r2SCAN+rVV10 run on CsCl-type PrHg(110) deposited on cubic SiGe(110) (remark: this method failed a lab check: work of separation) finished: work of separation = 2.46 J/m²
r2SCAN+rVV10 with HSE06 band edges run on cubic tantalum carbide (100)/silicon carbide (110) (F-43m) contact (remark: this method failed a lab check: a barrier's change between two metals on one substrate) finished: electron barrier = 0.48 eV, hole barrier = 1.74 eV
r2SCAN+rVV10 run on beryllium(0001)/yttrium fluoride (111) (β-YF3 type) finished: spacing = 1.97 Å
r2SCAN+rVV10 run on trigonal lanthanum oxysulfide (01-11) deposited on orthorhombic strontium hafnate (001) finished: work of separation = 1.30 J/m², shortest distance across = 2.03 Å, interface dipole = -0.79 eV
r2SCAN with HSE06 band edges run on platinum monobismuthide in contact with 6H-SiC(0001) (remark: this method failed its lab check) finished: electron barrier = 1.38 eV, hole barrier = 1.53 eV
r2SCAN+rVV10 with HSE06 band edges run on cubic cadmium telluride (111)B with a hexagonal molybdenum ditelluride (0001) overlayer finished: valence offset (film less substrate) = -0.34 eV, conduction offset (film less substrate) = -0.43 eV [experimental value: the interface of MoTe2 with CdTe: valence band offset 0.03 eV (MoTe2's edge is the higher, CdTe(111) film on MoTe2(0001), photoemission)]
r2SCAN+rVV10 with HSE06 band edges run on C2/m Pt3Si(110) on Cmc21 Si2N2O(110) (remark: this method failed a lab check: a barrier's change between two metals on one substrate) finished: electron barrier = 4.59 eV, hole barrier = 2.06 eV
r2SCAN+rVV10 run on orthorhombic barium titanate (010) deposited on orthorhombic lead zirconate (001) finished: work of separation = 1.18 J/m², shortest distance across = 2.09 Å, interface dipole = -0.81 eV
r2SCAN+rVV10 with HSE06 band edges run on marcasite-type copper diselenide (101)/chalcopyrite magnesium germanium arsenide (001) contact (remark: this method failed a lab check: a barrier's change between two metals on one substrate) finished: electron barrier = 1.12 eV, hole barrier = 0.39 eV
r2SCAN+rVV10 with HSE06 band edges run on P-3m1 Ac2O3(0001) on R-3m NaErS2(0001) (remark: 4f levels left out) finished: valence offset (film less substrate) = -1.54 eV, conduction offset (film less substrate) = 0.20 eV
HSE06 with spin–orbit coupling run on junction between InP0.5As0.5 and Ga0.1875In0.8125As, strained to InP0.5As0.5 (001) finished: electron barrier from the first layer into the second = -0.201 eV, hole barrier from the first layer into the second = -0.210 eV, calculated first layer's gap = 0.814 eV, calculated second layer's gap = 0.403 eV
r2SCAN+rVV10 run on Cmcm ScGe2(010) on Fm-3m SnTe(110) finished: shortest distance across = 2.84 Å, interface dipole = -1.48 eV
r2SCAN+rVV10 with HSE06 band edges run on orthorhombic barium magnesium fluoride (010) with a tetragonal cadmium germanium arsenide (110) overlayer finished: valence offset (film less substrate) = 5.51 eV, conduction offset (film less substrate) = -3.50 eV
r2SCAN+rVV10 run on CuZn(110) on B2O3(01−11) (trigonal boria structure) (remark: this method failed a lab check: a work of adhesion's change between two substrates) finished: work of separation = 0.29 J/m², work of adhesion (at most twice the metal's surface energy) = 0.29 J/m², contact angle = 145 degrees
r2SCAN+rVV10 with HSE06 band edges run on I4/mmm Y2BiO2(001) on P21/c SrNb2O6(010) (remark: this method failed a lab check: a barrier's change between two metals on one substrate) finished: electron barrier = 0.19 eV, hole barrier = 4.32 eV
r2SCAN+rVV10 run on γ′-Cu3Al(001) deposited on orthorhombic molybdenum trioxide (100) (remark: this method failed a lab check: work of separation) finished: work of separation = 1.26 J/m²